DFT results

## SnTi2CaO6 in Amm2, hole-type charge carriers
r²SCAN with spin–orbit coupling results
thermoelectric power (TEP) at 300 K with doping of 1e+18 per cubic centimetre: 573 μV K⁻¹
thermoelectric power (TEP) at 300 K with doping of 1e+19 per cubic centimetre: 376 μV K⁻¹
thermoelectric power (TEP) at 300 K with doping of 1e+20 per cubic centimetre: 183 μV K⁻¹
thermoelectric power (TEP) at 300 K with doping of 1e+21 per cubic centimetre: 47 μV K⁻¹

## Zn2BaAs2 in P-3m1, T = 300 K
r2SCAN results
κL: 4.1 W/m·K
kL (no isotope scattering): 4.1 W/m·K
lattice thermal conductivity at a grain size of 100 nm: 2.7 W/m·K
lattice heat diffusivity: 2.5 mm²/s
constant-volume heat capacity: 1.66 MJ/(m³ K)
heat-capacity-weighted anharmonic phonon linewidth as a percentage of frequency: 2.3

## Ga2BaB2O7 in Cmcm, T = 600 K
r2SCAN results
phonon frequency below which 50% of the heat is carried for a grain size of 100 nm: 58 cm^-1
phonon frequency below which 90% of the heat is carried for a grain size of 100 nm: 279 cm^-1

## Pt4La3 in R-3
r2SCAN results
mean force-constant self-term for La: 86 N/m
mean force-constant self-term for Pt: 60 N/m

## Ca2BaAs2 in P-3m1
r²SCAN and r²SCAN+rVV10 results
wavenumber of the highest-lying longitudinal polar phonon: 242 cm^-1

## KNdTe2 in R-3m, holes
HSE06 results
largest ratio of power factor to scattering time at 300 K: 8.3 ×10¹⁰ W/(m K² s)
largest ratio of power factor to scattering time at 600 K: 21 ×10¹⁰ W/(m K² s)
largest ratio of power factor to scattering time at 900 K: 35 ×10¹⁰ W/(m K² s)

## HfGd2O5 in Pnma, T = 300 K
r2SCAN results
third- to second-order force ratio F3/F2 in percent at classical thermal displacements: 15
percent 4-phonon contribution to τ⁻¹ of heat-carrying phonons: 3
off-diagonal contribution to lattice thermal conductivity in percent: 8

## ordered Mg0.25Hg0.5Cd0.25Se in I-42m
HSE06 with spin–orbit coupling results
undoped electrical conductivity over relaxation time along the a axis at 600 K: 0.00017 ×10¹⁸ per Ω m s
undoped electrical conductivity over relaxation time along the a axis at 900 K: 0.0093 ×10¹⁸ per Ω m s
undoped electrical conductivity over relaxation time along the c axis at 600 K: 0.00016 ×10¹⁸ per Ω m s
undoped electrical conductivity over relaxation time along the c axis at 900 K: 0.0085 ×10¹⁸ per Ω m s

## Sr5BaS6 in C2/m, hole-type charge carriers
r²SCAN with spin–orbit coupling results
thermoelectric power (TEP) at 600 K with doping of 1e+18 per cubic centimetre: 676 μV K⁻¹
thermoelectric power (TEP) at 600 K with doping of 1e+19 per cubic centimetre: 479 μV K⁻¹
thermoelectric power (TEP) at 600 K with doping of 1e+20 per cubic centimetre: 288 μV K⁻¹
thermoelectric power (TEP) at 600 K with doping of 1e+21 per cubic centimetre: 133 μV K⁻¹

## AlAu in Pnma
r2SCAN results
D(EF) with spin-orbit interaction: 0.24 per eV per atom

## NbSr2O3N in Cmcm, electrons as charge carriers
HSE06 with spin–orbit coupling results
largest ratio of power factor to scattering time at 300 K: 9.6 ×10¹⁰ W/(m K² s)
largest ratio of power factor to scattering time at 600 K: 18 ×10¹⁰ W/(m K² s)
largest ratio of power factor to scattering time at 900 K: 27 ×10¹⁰ W/(m K² s)

## AlIrFeTi in F-43m
r2SCAN results
total (electronic + ionic) dielectric constant: 45